Computed values

tetragonal Sr₂Ag₂NiO₂Se₂ [I4/mmm, no. 139], neutral silver vacancy defect (VAg), calculated in a cell of 36 atoms by BEEF-vdW (remark: doubtful) -> total spin moment ms of the cell 1.893 Bohr magnetons, maximum local spin moment 0.404 Bohr magnetons
triclinic TlMo₂O₂Cl₇ [P1̄, no. 2], neutral antisite thallium on the molybdenum sublattice (TlMo) (5-fold site), calculated in a cell of 24 atoms by WC -> total spin moment ms of the cell 1 Bohr magnetons, maximum local spin moment 0.584 Bohr magnetons
In2Al2AsSb3 [Cm], Te substituting for As (next to 3 Al and 1 In), 1 in 6 by DFT (r2SCAN) (remark: doubtful) -> total spin moment ms of the cell 0.333 Bohr magnetons, maximum local spin moment 0.036 Bohr magnetons
A-La₂O₃, vanadium-for-lanthanum substitution, 1 out of 18 by optPBE-vdW -> total spin moment ms of the cell 1.998 Bohr magnetons, maximum local spin moment 1.740 Bohr magnetons
monoclinic YFe₂O₄ [C2/m, no. 12], neutral yttrium vacancy defect (VY), calculated in a cell of 28 atoms by DFT (r2SCAN) (remark: doubtful) -> total spin moment ms of the cell 0.441 Bohr magnetons, maximum local spin moment 3.750 Bohr magnetons
hexagonal Ti₆CoGa₂ [P6̄2m, no. 189], manganese-for-titanium substitution (MnTi) (14-fold site), doped with 8.33% manganese by DFT (PBEsol) (remark: doubtful) -> total spin moment ms of the cell 0.620 Bohr magnetons
orthorhombic CsKCdPb [Ama2, no. 40], gallium-for-lead substitution (GaPb), 1 out of 8 by hybrid DFT (HSE06) -> total spin moment ms of the cell 1 Bohr magnetons, maximum local spin moment 0.166 Bohr magnetons
orthorhombic Hf₃N₂O₃ [Cmc2₁, no. 36], neutral nitrogen self-interstitial (Nᵢ), calculated in a cell of 32 atoms by AM05 -> total spin moment ms of the cell 1 Bohr magnetons, maximum local spin moment 0.244 Bohr magnetons
tetragonal Ba₄SbSe₂Br [I4/mmm, no. 139], neutral bromine vacancy defect (VBr), calculated in a cell of 32 atoms by DFT (PBEsol) -> total spin moment ms of the cell 1 Bohr magnetons, maximum local spin moment 0.026 Bohr magnetons
trigonal Ba₃Hf₂ZrO₉ [P3̄m1, no. 164], tantalum-for-hafnium substitution (TaHf), 1 out of 6 by DFT (PBEsol) (remark: doubtful) -> total spin moment ms of the cell 0.463 Bohr magnetons, maximum local spin moment 0.073 Bohr magnetons
rhombohedral Nb₂WCo₈Al [R3m, no. 160], molybdenum-for-tungsten substitution (MoW), 1 out of 4 by DFT (r2SCAN) (remark: doubtful) -> total spin moment ms of the cell 52.96 Bohr magnetons
rhombohedral Sc₂TiVO₆ [R3, no. 146], neutral scandium vacancy defect (Va(Sc)) (site 2 of 2), calculated in a cell of 40 atoms by PBEsol+SOC (remark: not the ground state) -> total spin moment ms of the cell 8.993 Bohr magnetons, maximum local spin moment 1.843 Bohr magnetons, maximum absolute local orbital moment 0.069 Bohr magnetons